{"compound": "B4PAs2Sb", "space_group": "R3m, No. 160", "system": "-0.5% biaxial strain in the (11-20) plane", "method": "HSE06 hybrid DFT", "calculated energy band gap [eV]": 1.1}
{"compound": "SrAuIn2Ge", "space_group": "I4mm", "system": "+0.5% uniaxial strain along [110]", "method": "HSE06 hybrid DFT", "calculated energy band gap [eV]": 0.0}
{"compound": "ordered SrSi0.5Ge0.5N2", "space_group": "I-4, No. 82", "method": "r2SCAN meta-GGA", "volume [Å³/atom]": 14}
{"compound": "Ba2SrO3", "space_group": "Cmcm, No. 63", "system": "at 4.5 GPa", "method": "DFT (PBEsol)", "remark": "without LO-TO splitting", "maximum zone-center phonon frequency (no LO-TO splitting) [cm-1]": 468}